{"formula": "orthorhombic MgV₂O₅", "sg": "#63", "case": "P = 12 GPa", "xc": "GGA-PBEsol", "remark": "doubtful", "electron effective mass [electron masses]": 1.32}
{"formula": "hexagonal TlRbLa₂O₄", "sg": "#187", "xc": "OFR2", "remark": "doubtful", "electron effective mass [electron masses]": 1.07}
{"formula": "monoclinic CdMnSe₂", "sg": "#8", "case": "ε_biax = +1.6% in the (001) plane", "xc": "LDA", "electron effective mass [electron masses]": 0.12}
{"formula": "Rb2ZnH4", "sg": "I4/mmm", "xc": "LDA", "electron effective mass [electron masses]": 0.32}
{"formula": "cubic CaSiO₃ perovskite", "case": "P = 3 GPa", "xc": "N12", "electron effective mass [electron masses]": 0.43}
{"formula": "trigonal Sn₃Br₄I₂", "sg": "#164", "case": "(0001) in-plane biaxial strain of +2%, no out-of-plane cell relaxation", "xc": "rev-vdW-DF2", "electron effective mass [electron masses]": 0.53}
{"formula": "monoclinic Li₃Y₃Pd₂PtSi₃", "sg": "#9", "xc": "SOGGA11", "electron effective mass [electron masses]": 0.52}
{"formula": "CsY2TlTe4", "sg": "P-6m2", "case": "+1.2% biaxial strain in the (0001) plane", "xc": "HSE06", "electron effective mass [electron masses]": 0.53}
{"formula": "orthorhombic C₈O₄S₂", "sg": "#29", "xc": "r²SCAN+D3(BJ)", "electron effective mass [electron masses]": 3.87}
{"formula": "trigonal LaLiCdAs₂", "sg": "#156", "case": "(0001) in-plane biaxial strain of +1.5%, no out-of-plane cell relaxation", "xc": "GGA-PBEsol", "remark": "doubtful", "electron effective mass [electron masses]": 0.18}
{"formula": "rhombohedral Lu₄ZrSn₃O₁₄", "sg": "#166", "xc": "GGA-PBEsol", "electron effective mass [electron masses]": 0.36}
{"formula": "Rb2PtBrCl2I", "sg": "Amm2", "xc": "LDA", "electron effective mass [electron masses]": 0.67}
{"formula": "monoclinic As₂SSe₂", "sg": "#12", "xc": "r²SCAN+D4", "electron effective mass [electron masses]": 0.18}
{"formula": "orthorhombic Zn₂OCl₂", "sg": "#70", "xc": "r²SCAN", "electron effective mass [electron masses]": 0.32}
{"formula": "triclinic C₁₀H₆Se₂", "sg": "#2", "case": "P = 1.5 GPa", "xc": "rVV10", "electron effective mass [electron masses]": 1.16}
{"formula": "21R-SiC", "sg": "R3m", "case": "+2.25% shear strain between [1-100] and [0001]", "experimental value": "unstrained SiC (α, wurtzite, P63mc): electron mass = 0.6 m_e", "xc": "r²SCAN", "electron effective mass [electron masses]": 0.46}
{"formula": "monoclinic C₆F₄I₂", "sg": "#14", "case": "ε_biax = -1% in the (001) plane", "xc": "r²SCAN+rVV10+SOC", "electron effective mass [electron masses]": 0.75}
{"formula": "orthorhombic Zn₃STe₂", "sg": "#44", "xc": "GGA-PBEsol", "electron effective mass [electron masses]": 0.11}
{"formula": "orthorhombic BaAu₂SiSe₄", "sg": "#23", "xc": "optB88-vdW", "electron effective mass [electron masses]": 0.25}
{"formula": "SeS", "sg": "P1", "case": "at 1.5 GPa", "xc": "r²SCAN+D4", "electron effective mass [electron masses]": 0.79}
{"formula": "orthorhombic SrCdF₄", "sg": "#63", "xc": "r²SCAN", "electron effective mass [electron masses]": 0.57}
{"formula": "orthorhombic CdSiO₃", "sg": "#51", "xc": "r²SCAN+rVV10", "electron effective mass [electron masses]": 0.37}
{"formula": "CsPo", "sg": "Pbam", "xc": "GGA-PBEsol", "electron effective mass [electron masses]": 0.56}
{"formula": "Al2SeSCl2", "sg": "Pm", "xc": "r²SCAN+D3(BJ)", "remark": "doubtful", "electron effective mass [electron masses]": 0.40}